Simulation summary

crystal	space group	system	method	remark	electron effective mass [mₑ]
C6HCl2N3O6	C2	at 1.5 GPa	TASK	doubtful	4.81
monoclinic SnGeSSe	Pm	+1.5% shear strain between [100] and [001]	GLLB-SC	-	0.31
orthorhombic C₃H₅N₃O₈	Cmc2₁	-1% biaxial strain in the (001) plane	r²SCAN+rVV10	doubtful	6.33
W3CrO12	Cm	at 10 GPa	rev-vdW-DF2	doubtful	1.28
tetragonal calcium titanium oxide	I4/mcm	+1.6% uniaxial strain along [100]	DFT-HSE06	doubtful	0.81
monoclinic CaNb₂S₆	C2/m	-	DFT-r2SCAN	-	1.11
tetragonal NaInSe₂	I4̄2d	-	DFT-HSE06	-	0.24
rhombohedral Pb₇SSe₄Te₂	R3̄m	+1.6% uniaxial strain along [11-20], other dimensions held	DFT-PBEsol	doubtful	0.12